Simulation summary

Within r²SCAN, InPt6Ba2As (R-3m) is found to have a C_abs/V of a small sphere in water (400–700 nm) of 17 μm²/μm³ and a C_abs/V of a small sphere in water (700–1350 nm) of 5.7 μm²/μm³.
Within r²SCAN, Co2TiY (P4/mmm) is found to have a C_abs/V of a small sphere in water (400–700 nm) of 11 μm²/μm³ and a C_abs/V of a small sphere in water (700–1350 nm) of 4.5 μm²/μm³.